First-principles data

A C atom (bonded to 3 H and C; one of 4 alike) of intact adsorbed Hf(NEtMe)4 on bare AlN(10-10) (coverage 0.59 per nm²) was studied in HSE06 ΔSCF on r²SCAN+rVV10 geometries (remark: its lab check passed, but had no case like this; partly dissociated, with a bond stretched by over 18%; at best metastable, as a reacted form is lower), where its C 1s binding energy (referenced to the vacuum level of the adsorbate-free surface, calibrated to one measured line) equals 289.86 eV.
A C atom (bonded to H and 2 C) of intact adsorbed acetylacetone (enol) on clean (111) surface of Cu2O (surface coverage 0.81 nm⁻²) was studied in HSE06 ΔSCF on r²SCAN+rVV10 geometries (remark: its lab check passed, but had no case like this; another termination may be more stable; the surface is metastable, as it has a lower form; includes a rearrangement of the slab; less sure, as electrons probably drifted into a level that the hole pulls down), where its C 1s binding energy (referenced to the vacuum level of the adsorbate-free surface, calibrated to one measured line) equals 290.29 eV.
Within r²SCAN ΔSCF on r²SCAN+rVV10 geometries, a C atom (in C4H10AlO; bonded to H, O and 2 C) of the adsorbed product of the step AlMe2(OiPr) → AlMe(OiPr)* + Me* on clean (100) surface of TiN (surface coverage 0.86 nm⁻²) (remark: its lab check passed, but had no case like this; the program warned about the relaxation's electronic state; the product may have lower forms; the hole is probably overscreened in this small cell) is found to have a binding energy of the C 1s photoemission line (zero at the Fermi level, calibrated using one measured line) of 287.60 eV.
Within r²SCAN ΔSCF on r²SCAN+rVV10 geometries, a C atom (bonded to 3 H and N) of intact adsorbed MeNH2 on clean (110) surface of molybdenum (surface coverage 0.89 nm⁻²) (remark: its lab check passed, but had no case like this) is found to have a binding energy of the C 1s photoemission line (zero at the Fermi level, calibrated using one measured line) of 285.98 eV.
Within r²SCAN ΔSCF on r²SCAN+rVV10 geometries, a C atom (in C5H5; bonded to H and 2 C; one of 4 alike) of the adsorbed product of the step RuCp2 → Ru(C5H5)* + C5H5* on bare Al(111) (coverage 0.91 per nm²) (remark: its lab check passed, but had no case like this; the product may have lower forms) is found to have a binding energy of the C 1s photoemission line (zero at the Fermi level, calibrated using one measured line) of 284.18 eV.
A C atom (bonded to 3 H and C; one of 2 alike) of intact adsorbed HNEt2 on clean (111) surface of copper (surface coverage 1.14 nm⁻²) was studied in PBEsol ΔSCF on r²SCAN+rVV10 geometries (remark: its lab check passed, but had no case like this; the hole is probably overscreened in this small cell), where its binding energy of the C 1s photoemission line (zero at the Fermi level, calibrated using one measured line) equals 284.87 eV.
Within PBEsol ΔSCF on r²SCAN+rVV10 geometries, a C atom (in C6H14N; bonded to H, N and 2 C; C-N 1.48 Å, C-C 1.53 Å) of the adsorbed product of the step SiH3* → SiH2* + H* (earlier: SiH3(NiPr2) dissociates at its bond to NiPr2) on bare anatase TiO2(101) (coverage 0.86 per nm²) (remark: its lab check passed, but had no case like this; the product may have lower forms) is found to have a C 1s binding energy (referenced to the vacuum level of the adsorbate-free surface, calibrated to one measured line) of 290.44 eV.
Within r²SCAN ΔSCF on r²SCAN+rVV10 geometries, a C atom (bonded to O and Co) of intact adsorbed CoCp(CO)2 on pristine (-111) facet of m-ZrO2 (surface coverage 0.75 nm⁻²) (remark: its lab check passed, but had no case like this; less sure, as electrons probably drifted into a level that the hole pulls down) is found to have a C 1s binding energy (referenced to the vacuum level of the adsorbate-free surface, calibrated to one measured line) of 291.42 eV.
Within r²SCAN ΔSCF on r²SCAN+rVV10 geometries, a C atom (bonded to H, 2 C and Pt, and to W of the surface) of intact adsorbed Pt(MeCp)Me3 on clean (110) surface of tungsten (surface coverage 0.88 nm⁻²) (remark: its lab check passed, but had no case like this; partly dissociated, with a bond stretched by over 18%; at best metastable, as a reacted form is lower) is found to have a binding energy of the C 1s photoemission line (zero at the Fermi level, calibrated using one measured line) of 284.11 eV.
Within HSE06 ΔSCF on r²SCAN+rVV10 geometries, a C atom (bonded to 3 H and O) of intact adsorbed MeOH on bare bixbyite In2O3(111) (coverage 0.56 per nm²) is found to have a C 1s binding energy (referenced to the vacuum level of the adsorbate-free surface, calibrated to one measured line) of 292.03 eV.
A C atom (bonded to O and 2 C; one of 3 alike) of intact adsorbed Ru(acac)3 on clean (0001) surface of ruthenium (surface coverage 0.63 nm⁻²) was studied in PBEsol ΔSCF on r²SCAN+rVV10 geometries (remark: its lab check passed, but had no case like this; partly dissociated, with a bond stretched by over 18%), where its binding energy of the C 1s photoemission line (zero at the Fermi level, calibrated using one measured line) equals 285.98 eV.
A C atom (bonded to 2 H, N and C; C-N 1.39 Å, C-C 1.51 Å) of intact adsorbed SiH3(NEt2) on Ir(111), with a quarter layer of O in fcc hollows (2×2) (coverage 0.98 per nm²) was studied in RPBE ΔSCF on r²SCAN+rVV10 geometries (remark: its lab check passed, but had no case like this; at best metastable, as a reacted form is lower), where its binding energy of the C 1s photoemission line (zero at the Fermi level, calibrated using one measured line) equals 284.84 eV.
Within r²SCAN ΔSCF on r²SCAN+rVV10 geometries, a C atom (bonded to H and 2 C, and to Ge of the surface) of intact adsorbed Pt(MeCp)Me3 on bare Ge(100), with buckled dimers (p(2×2)) (coverage 0.78 per nm²) (remark: its lab check passed, but had no case like this; partly dissociated, with a bond stretched by over 18%; at best metastable, as a reacted form is lower) is found to have a C 1s binding energy (referenced to the vacuum level of the adsorbate-free surface, calibrated to one measured line) of 289.22 eV.
A C atom (bonded to 3 H and N; C-N 1.50 Å) of intact adsorbed Ta(NMe2)5 on β-Si3N4 (0001) surface without adsorbates (surface coverage 0.67 nm⁻²) was studied in HSE06 ΔSCF on r²SCAN+rVV10 geometries (remark: its lab check passed, but had no case like this; the surface is metastable, as it has a lower form; at best metastable, as a reacted form is lower), where its C 1s binding energy (referenced to the vacuum level of the adsorbate-free surface, calibrated to one measured line) equals 290.40 eV.
Within r²SCAN ΔSCF on r²SCAN+rVV10 geometries, a C atom (in C3H7O2V; bonded to 3 H and C; one of 2 alike) of the adsorbed product of the step O-H* + O-VO(OiPr)2* → (O)2VO(OiPr)* + iPrOH (earlier: VO(OiPr)3 binds at O-H and loses OiPr as iPrOH) on amorphous SiO2 with 4.1 OH per nm² (coverage 0.69 per nm²) (remark: its lab check passed, but had no case like this; one small patch, and a learned potential made the glass; the surface is metastable, as it has a lower form; the product may have lower forms) is found to have a C 1s binding energy (referenced to the vacuum level of the adsorbate-free surface, calibrated to one measured line) of 290.45 eV.
A C atom (bonded to H and 2 C, and to Ta of the surface; one of 2 alike) of intact adsorbed HfCp(NMe2)3 on clean (110) surface of tantalum (surface coverage 0.81 nm⁻²) was studied in PBEsol ΔSCF on r²SCAN+rVV10 geometries (remark: its lab check passed, but had no case like this; partly dissociated, with a bond stretched by over 18%), where its binding energy of the C 1s photoemission line (zero at the Fermi level, calibrated using one measured line) equals 284.76 eV.